Task: estimate the r2SCAN result for Mn4AlGeC2 (P-6m2).
Answer: real part of the dielectric function at 633 nm 4.1 and ε″(633 nm) 31

Q: What does r2SCAN give for HfPd4Pt3 (Immm)?
A: The real part of the dielectric function at 633 nm is -5.9 and the ε″(633 nm) is 32.

Task: estimate the r2SCAN result for NbNi9Ge2 (P4/mmm).
Answer: real part of the dielectric function at 633 nm -6.8 and ε″(633 nm) 28

Task: estimate the r2SCAN+rVV10 result for BaAu3Bi (C2/m).
Answer: real part of the dielectric function at 633 nm -4.3 and ε″(633 nm) 16

Task: estimate the r2SCAN result for HfTiNb2C4 (P2/m).
Answer: real part of the dielectric function at 633 nm 5.0 and ε″(633 nm) 7.5

Q: What does r2SCAN give for Nb4ZnC2 (Cmcm)?
A: The real part of the dielectric function at 633 nm is 3.5 and the ε″(633 nm) is 22.

Q: What does r2SCAN+rVV10 give for La4As3Se (I4/mmm)?
A: The real part of the dielectric function at 633 nm is 9.4 and the ε″(633 nm) is 6.2.

Q: What does r2SCAN give for Pt4GeSi3 (Pm)?
A: The real part of the dielectric function at 633 nm is 8.6 and the ε″(633 nm) is 15.

Task: estimate the r2SCAN result for chromium heminitride (I4_1/amd).
Answer: real part of the dielectric function at 633 nm 4.5 and ε″(633 nm) 14

Task: estimate the r2SCAN+rVV10 result for SrHfSb2 (R-3m).
Answer: real part of the dielectric function at 633 nm -0.07 and ε″(633 nm) 10

Task: estimate the r2SCAN result for BaYCu10 (Pmmm).
Answer: real part of the dielectric function at 633 nm -7.1 and ε″(633 nm) 9.6

Q: What does r2SCAN+rVV10 give for ScPTe (Pmmn)?
A: The real part of the dielectric function at 633 nm is 4.3 and the ε″(633 nm) is 5.5.

Task: estimate the r2SCAN result for Ir2AgGa2 (P4/mbm).
Answer: real part of the dielectric function at 633 nm -4.7 and ε″(633 nm) 14

Q: What does r2SCAN give for Li2PdAl (F-43m)?
A: The real part of the dielectric function at 633 nm is -15 and the ε″(633 nm) is 4.4.

Task: estimate the r2SCAN result for LaRh2GaSn (P4/nmm).
Answer: real part of the dielectric function at 633 nm 4.0 and ε″(633 nm) 18

Q: What does r2SCAN give for Sc2RuSi2 (C2/m)?
A: The real part of the dielectric function at 633 nm is 4.2 and the ε″(633 nm) is 17.

Task: estimate the r2SCAN result for MgPd3Ga (Cmcm).
Answer: real part of the dielectric function at 633 nm -8.1 and ε″(633 nm) 8.5

Task: estimate the r2SCAN+rVV10 result for FrAmS2 (R-3m).
Answer: real part of the dielectric function at 633 nm 6.9 and ε″(633 nm) 1.4

Task: estimate the r2SCAN result for Nb12CuSn3 (Pmmm).
Answer: real part of the dielectric function at 633 nm -4.4 and ε″(633 nm) 28

Q: What does r2SCAN give for Pt2CuAu (C2/m)?
A: The real part of the dielectric function at 633 nm is -12 and the ε″(633 nm) is 19.

Q: What does r2SCAN give for Ba2Ag3In2 (Cmcm)?
A: The real part of the dielectric function at 633 nm is -2.5 and the ε″(633 nm) is 18.

Q: What does r2SCAN give for Ca2Ni3PdGe4 (P-4m2)?
A: The real part of the dielectric function at 633 nm is -8.2 and the ε″(633 nm) is 11.

Q: What does r2SCAN give for Sc2Ni6C (P4/mmm)?
A: The real part of the dielectric function at 633 nm is -5.6 and the ε″(633 nm) is 25.

Task: estimate the r2SCAN result for Ca2LaGaO (P4/mmm).
Answer: real part of the dielectric function at 633 nm 3.5 and ε″(633 nm) 15